First-principles data

Formula, Space group, Functional, Main peak position of the TDDFT energy-loss function [eV]
RaHCl, "P4/nmm, No. 129", time-dependent LDA, 23.0
rutile chromium dioxide, "P42/mnm, No. 136", time-dependent LDA, 28.6
OsLiP, "P4/nmm, No. 129", time-dependent LDA, 21.6
Cs2MoBr6, I4/mmm, time-dependent LDA, 20.6
TiNiSi-type OsNbSi, -, time-dependent r2SCAN, 23.3
FeLiCs2Cl6, "Fm-3m, No. 225", time-dependent LDA, 22.5
Ru2Ir7C, R3m, time-dependent r2SCAN, 33.6
RuTcSi2, "Fm-3m, No. 225", time-dependent LDA, 23.9
Cs2SiH6, "Fm-3m, No. 225", time-dependent LDA, 21.8
MnMgCs2Br6, "Fm-3m, No. 225", time-dependent LDA, 20.0
WTiB4, "P6/mmm, No. 191", time-dependent r2SCAN, 25.1
RbBCl4, I41/a, time-dependent LDA, 23.1
LaH2S2Cl, "P21/m, No. 11", time-dependent LDA, 24.8
TcNb, "Pm-3m, No. 221", time-dependent LDA, 24.0
Rh5Ra2B4, "Fmmm, No. 69", time-dependent LDA, 25.8
silicon diphosphide, "P-421m, No. 113", time-dependent LDA, 18.0
MgS2, R-3m, time-dependent LDA, 18.4
Ir5Pt4B, R3m, time-dependent LDA, 33.0
Be5CN2, "I-4m2, No. 119", time-dependent LDA, 22.6
AlNaCs2Cl6, "Fm-3m, No. 225", time-dependent LDA, 21.6
RhTcSi2, "Fm-3m, No. 225", time-dependent LDA, 24.0
Tc3B4C, "P-6m2, No. 187", time-dependent LDA, 27.9
Li4S, "I41/amd, No. 141", time-dependent LDA, 13.2
AlCs3Cl6, "Fm-3m, No. 225", time-dependent LDA, 21.6
Ru3NbB, "Pm-3m, No. 221", time-dependent LDA, 25.9
EuKS2, "R-3m, No. 166", time-dependent LDA, 13.0
W2MoPt, P21/m, time-dependent r2SCAN, 26.3
ordered LiBr0.25Cl0.75, "Pm-3m, No. 221", time-dependent LDA, 21.6
IrOs5Zr2La, "I4mm, No. 107", time-dependent LDA, 29.3
molybdenum triboride, "R-3m, No. 166", time-dependent LDA, 25.9
orthorhombic BaCl2, Pnma, time-dependent LDA, 24.2
Ti2CN, R-3m, time-dependent LDA, 24.2